Simulation summary

formula  case  method  remark  result
Y-substituted SrHfO3 perovskite (2 Y replacing Hf, 1 O vacancy, 8-f.u. cell)  Pm-symmetry configuration, lowest in energy of those found, stress σ = 0  LDA  not checked against measurements  computed bandgap 2.77 eV
rutile TiO2 with 1 Ti replaced by Mg and 2 by Ta in a supercell of 8 formula units  minimum-energy arrangement among those tried, cell and ions relaxed to zero stress, Imm2  r2SCAN+rVV10  not checked against measurements  computed bandgap 2.44 eV
La-doped monoclinic Hf0.5Zr0.5O2 (P21/c) with La on 6.25% of cation sites and charge-compensating vacancies on 1.56% of O sites  polar-phase (001) in-plane lattice, ε_∥ = +1%, this phase in its lowest-energy epitaxial orientation, single quasirandom Hf15Zr15La2O63 supercell  HSE06 on r2SCAN+rVV10 geometries  not checked against measurements  computed bandgap (counting any defect levels) 5.05 eV
HfO2 in the tetragonal P42/nmc phase with 9.38% anion-site N substitution and compensating vacancies on 4.69% of the O sites  Hf32O55N6 supercell, cell shape and volume relaxed to zero stress  HSE06 on r2SCAN+rVV10 geometries  not checked against measurements  computed bandgap (counting any defect levels) 4.83 eV
rutile-type TiO2 with 2 substitutional Bi on the Ti sublattice and 1 vacancy on the O sublattice per 8-formula-unit cell  lowest in energy of the arrangements tried, relaxed to σ_ij = 0, Cm space group  PBEsol  not checked against measurements  computed bandgap 2.16 eV
7-ML MoS2 with AbA/BcB/CaC/AbA/BcB/CaC/AbA interlayer registry  stacking sequence read from the bottom up, capital letters denote anions  HSE06 on r2SCAN+rVV10 geometries  not checked against measurements  computed bandgap 1.31 eV
charge-compensated Al/Y co-doped polar orthorhombic ZrO2 (Pca2_1) with Al on 6.25% and Y on 6.25% of cation sites and vacancies on 3.12% of O sites  0 GPa, Zr28Al2Y2O62 quasirandom supercell, single configuration  LDA  not checked against measurements; a more distorted form of the stress-free polar phase is lower  computed bandgap (counting any defect levels) 3.32 eV
wurtzite AlN with 8.33% Gd on the cation sublattice  (0001)-oriented film at -1% biaxial strain, single Al44Gd4N48 special quasirandom structure  PBEsol  the same calculation in HSE06 missed its lab check; 4f levels left out  computed bandgap (counting any defect levels) 3.45 eV
t-phase ZrO2 (space group P42/nmc) with 6.25 cation% La and 6.25 cation% Nb  polar-phase (001) in-plane lattice, ε_∥ = -2%, this phase in its lowest-energy epitaxial orientation, single quasirandom Zr28La2Nb2O64 supercell  r2SCAN+rVV10  not checked against measurements  computed bandgap (counting any defect levels) 3.70 eV
Sb-substituted polar orthorhombic Hf0.5Zr0.5O2 with Sb on 6.25% of cation sites and 1.56% of the O sites vacant to compensate it  0 GPa, Hf15Zr15Sb2O63 quasirandom supercell, single configuration  LDA  not checked against measurements  computed bandgap (counting any defect levels) 2.17 eV
wz-GaN:Zn,Si with 8.33% Zn and 8.33% Si as percentages of all cation sites  (0001)-oriented film at 0% biaxial strain, single Ga40Zn4Si4N48 special quasirandom structure  HSE06 on r2SCAN+rVV10 geometries  this method missed its lab check  computed bandgap (counting any defect levels) 2.92 eV
the 180° domain wall on (110) in tetragonal BaTiO3  at -3% biaxial strain across the polar axis  HSE06 on r2SCAN+rVV10 geometries  not checked against measurements  computed bandgap (of a single domain, on the supercell's k-mesh) 3.48 eV; computed bandgap (with the walls, on the supercell's k-mesh) 3.46 eV; VBM position relative to the single-domain VBM 0.01 eV; CBM relative to the single-domain CBM -0.02 eV